First-principles data

According to r²SCAN+rVV10, the random-alloy phase of Bi0.467Sb1.533Te3 (space group R-3m, no. 166) has an energy of mixing of 1.1 meV/atom, a ΔH_mix/[x(1 − x)] of 0.016 eV per shared site, a mass density of 6.65 g/cc and an excess volume relative to Vegard's law of -0.1 %.
According to DFT (r2SCAN), a random alloy of Ca1.5Bi0.5Ru2O7 (space group Fd-3m) has an energy of mixing of -37.8 meV/atom, a ΔH_mix/[x(1 − x)] of -1.108 eV per shared site, a net spin magnetic moment per atom of 0.00 μ_B/atom, a mass density of 5.97 g/cc and an excess volume relative to Vegard's law of -0.5 %.
At the DFT (r2SCAN) level, a random alloy of CaAuZn (space group Imma) shows an energy of mixing of -66.2 meV/atom, a ΔH_mix/[x(1 − x)] of -0.397 eV per shared site, a mass density of 7.83 g/cc and an excess volume relative to Vegard's law of -0.6 %.
According to DFT (r2SCAN), the random-alloy phase of MgGe0.875Si0.125As2 (space group I-42d, no. 122) has an energy of mixing of 0.3 meV/atom, a ΔH_mix/[x(1 − x)] of 0.011 eV per shared site, a mass density of 4.09 g/cc and an excess volume relative to Vegard's law of 0.0 %.
According to DFT (r2SCAN), a random alloy of RhIn0.5Mn0.5 (space group Pm-3m) has an energy of mixing of -25.5 meV/atom, a ΔH_mix/[x(1 − x)] of -0.204 eV per shared site, a net spin magnetic moment per atom of 0.00 μ_B/atom, a mass density of 10.2 g/cc and an excess volume relative to Vegard's law of 0.7 %.
At the DFT (r2SCAN) level, the random-alloy phase of MgSi0.375Ge0.625N2 (space group Pna2_1, no. 33) shows an energy of mixing of 6.5 meV/atom, a ΔH_mix/[x(1 − x)] of 0.111 eV per shared site, a mass density of 3.98 g/cc and an excess volume relative to Vegard's law of 0.0 %.
At the DFT (r2SCAN) level, the random-alloy phase of LaGdO3 (space group Ia-3, no. 206) shows an energy of mixing of 12.6 meV/atom, a ΔH_mix/[x(1 − x)] of 0.126 eV per shared site, a net spin magnetic moment per atom of 0.00 μ_B/atom, a mass density of 6.71 g/cc and an excess volume relative to Vegard's law of -0.1 %.
According to DFT (r2SCAN), the random-alloy phase of Ta0.5Cr0.5Si2 (space group P6_222, no. 180) has an energy of mixing of 71.3 meV/atom, a ΔH_mix/[x(1 − x)] of 0.856 eV per shared site, a net spin magnetic moment per atom of 0.02 μ_B/atom, a mass density of 7.28 g/cc and an excess volume relative to Vegard's law of 1.4 %.